ScSn2N3 (P-3m1)
functional: GGA-PBEsol
C33: 309.8 GPa
C44: 52.49 GPa
isotropic Poisson ratio (VRH): 0.313
vL (polycrystal): 6.094 km/s
transverse sound velocity vt of the polycrystalline aggregate: 3.177 km/s
θD from elastic constants: 449.4 K

TaAlN (P4/nmm)
functional: GGA-PBEsol
C33: 130.2 GPa
C44: 24.46 GPa
isotropic Poisson ratio (VRH): 0.310

NbAgSi2 (P4/nmm)
functional: GGA-PBEsol
C33: 239.8 GPa
C44: 84.46 GPa
isotropic Poisson ratio (VRH): 0.275
vL (polycrystal): 6.293 km/s
transverse sound velocity vt of the polycrystalline aggregate: 3.506 km/s
θD from elastic constants: 468.6 K

TaSi3CGe3 (P3m1)
functional: GFN1-xTB (tight binding)
C33: 188.5 GPa
C44: 26.51 GPa
isotropic Poisson ratio (VRH): 0.326
vL (polycrystal): 5.088 km/s
transverse sound velocity vt of the polycrystalline aggregate: 2.587 km/s
θD from elastic constants: 322.4 K

4H-Si
functional: GGA-PBEsol
C33: 201.9 GPa
C44: 50.70 GPa
isotropic Poisson ratio (VRH): 0.233
empirically predicted hardness HV: 9.198 GPa
vL (polycrystal): 8.676 km/s
transverse sound velocity vt of the polycrystalline aggregate: 5.117 km/s
expt.: Si (Fd-3m): Poisson's ratio = 0.223, microindentation hardness = 1150 kgf/mm², or 11.28 GPa, longitudinal speed of sound = 8429 m/s, or 8.429 km/s, transverse speed of sound = 5.35 km/s (298 K, isotropic average from elastic moduli)

La3Ni2N3P2 (I4/mmm)
functional: GGA-PBEsol
C33: 337.7 GPa
C44: 82.37 GPa
isotropic Poisson ratio (VRH): 0.273
vL (polycrystal): 6.191 km/s
transverse sound velocity vt of the polycrystalline aggregate: 3.462 km/s
θD from elastic constants: 464.2 K

Cd2RhAl3 (R-3m), at p = 10 GPa
functional: HSE
C33: 297.4 GPa
C44: 71.38 GPa
isotropic Poisson ratio (VRH): 0.302
vL (polycrystal): 5.721 km/s
transverse sound velocity vt of the polycrystalline aggregate: 3.048 km/s
θD from elastic constants: 404.4 K

In4PSb3 (I-42m)
functional: r²SCAN
C33: 70.85 GPa
C44: 32.99 GPa
isotropic Poisson ratio (VRH): 0.280
empirically predicted hardness HV: 3.799 GPa
vL (polycrystal): 3.886 km/s
transverse sound velocity vt of the polycrystalline aggregate: 2.148 km/s

SrCuSn2Ge (I4mm)
functional: GGA-PBEsol
C33: 96.82 GPa
C44: 33.30 GPa
isotropic Poisson ratio (VRH): 0.331
vL (polycrystal): 3.756 km/s
transverse sound velocity vt of the polycrystalline aggregate: 1.889 km/s
θD from elastic constants: 221.3 K

ordered Sc0.6Ga0.4N (I-4m2)
functional: GGA-PBEsol
C33: 215.2 GPa
C44: 69.58 GPa
isotropic Poisson ratio (VRH): 0.344
vL (polycrystal): 7.316 km/s
transverse sound velocity vt of the polycrystalline aggregate: 3.568 km/s
θD from elastic constants: 506.8 K

Hf2Pd3Ag (P4mm)
functional: r²SCAN
C33: 258.0 GPa
C44: 68.55 GPa
isotropic Poisson ratio (VRH): 0.329
vL (polycrystal): 4.427 km/s
transverse sound velocity vt of the polycrystalline aggregate: 2.234 km/s
θD from elastic constants: 289.2 K

Ga2PAs (R-3m)
functional: GGA-PBEsol
C33: 167.6 GPa
C44: 40.27 GPa
isotropic Poisson ratio (VRH): 0.233
empirically predicted hardness HV: 6.957 GPa
vL (polycrystal): 5.294 km/s
transverse sound velocity vt of the polycrystalline aggregate: 3.124 km/s